First-principles data

DFT-PBEsol predicts that CdS₃Zn₂ in R3m has a formation enthalpy of -0.73 eV/atom. mBEEF predicts that Ge₄Si₃Zr in R3m (remark: doubtful: it includes the strain energy of another functional's geometry) has a formation enthalpy of 0.14 eV/atom. PET-OMAD-S+D3(BJ) (machine-learned potential) gives PSbSiZn in I2₁2₁2₁ a formation enthalpy of -0.03 eV/atom. RPA@r2SCAN predicts that KPSSe in Cc (remark: doubtful: it includes the strain energy of another functional's geometry) has a formation enthalpy of -0.76 eV/atom. TM predicts that C₂NbTiW₂ in Pm (remark: doubtful: it includes the strain energy of another functional's geometry) has a formation enthalpy of -0.45 eV/atom. DFT-PBEsol gives Mg₂S₇Zn₅ in R3m a formation enthalpy of -0.99 eV/atom. PET-MAD-S 1.6 (machine-learned potential) gives Hg₃Mg₂Se₃Te₃Zn in Cm a formation enthalpy of -0.64 eV/atom. DFT (LDA) gives Pt₂SbTi₂Tl in I4̄2d a formation enthalpy of -0.59 eV/atom.